Simulation summary

DFT (PBEsol) gives ordered Ta0.75Nb0.25Pd2 (#12) a longitudinal sound speed in the polycrystalline material of 5.071 km/s, a polycrystalline transverse sound velocity of 2.548 km/s and an elastic Debye temperature θD of 343.0 K. DFT (PBEsol) predicts that ordered Ga0.4Al0.6N (#44) has a longitudinal sound speed in the polycrystalline material of 8.834 km/s, a polycrystalline transverse sound velocity of 5.037 km/s and an elastic Debye temperature θD of 753.0 K.